Calculated properties

PBEsol+DMFT gives rhombohedral Co3 Ge4 Ir1 Ta4 (R3m) a maximum PM-phase persistent d-shell moment of 0.053 μB, a maximum short-time (τ = 0) d-shell moment of 1.428 μB and a mass enhancement m*/m of 1.071. PBEsol+DMFT predicts that kotulskite (palladium monotelluride) (P6_3/mmc) has a maximum PM-phase persistent d-shell moment of 0.028 μB, a maximum short-time (τ = 0) d-shell moment of 0.747 μB and a mass enhancement m*/m of 1.032. r2SCAN+rVV10 gives a neutral Ti vacancy (site 2 of 4) in WTi8CrC10 (C2/m) (40-atom cell) a density of states within about 0.4 eV of the Fermi energy of 0.280 states/eV per atom, a degree of spin polarisation around EF of 11.21 %, a M_tot per cell of 3.608 μB and a largest atomic spin magnetic moment of 2.029 μB. r2SCANh gives a neutral In vacancy (site 6 of 6) in In3AlN4 (Pm) (32-atom cell) a theoretical widest band gap in the vicinity of the Fermi level of 1.032 eV, a theoretical gap between the highest occupied and lowest unoccupied levels of 1.032 eV, a M_tot per cell of 3 μB and a largest atomic spin magnetic moment of 0.601 μB. r²SCAN predicts that neutral lead on the zirconium site (8-fold site) in hexagonal Pb3 Sb1 Zr5 (P6_3/mcm) (supercell size: 36 atoms) has an average outward displacement of the defect's nearest neighbors of 0.084 Å and a maximum host-atom displacement of 0.140 Å. vdW-DF3-opt1 predicts that 1T-HfS2 (P-3m1) has a theoretical widest band gap in the vicinity of the Fermi level of 0.899 eV and a theoretical gap between the highest occupied and lowest unoccupied levels of 0.899 eV. Experiment gives it a band gap of 1.96 eV (n-type). N12 gives a (001) slab of monoclinic InTaO4 (indium orthotantalate) (C2/m) (slab thickness = 6.6 Å) a theoretical Eg (direct) of 2.575 eV. HSE06 predicts that the (100) surface of SrCoRuGe2 (I-4m2) (6.2 Å film) has a density of states within about 0.2 eV of the Fermi energy of 0.257 states/eV per atom. LMBJ predicts that Cl substituting for Se in BeZn3Se4 (P-43m) (1 in 16) has a M_tot per cell of 1 μB and a largest atomic spin magnetic moment of 0.067 μB. MS-PBEl gives rhombohedral Ag1 Co3 Cu3 (R3m) a total magnetic moment per atom of 0.74 μB per atom. sX-LDA gives ScBiSb2S3Te3 (Pm) a theoretical VBM–CBM gap of 0.61 eV. optB88-vdW gives a (100) slab of tetragonal Pd6 Sn1 Te2 (I4mm) (slab thickness = 8.0 Å) a density of states within about 0.2 eV of the Fermi energy of 0.587 states/eV per atom.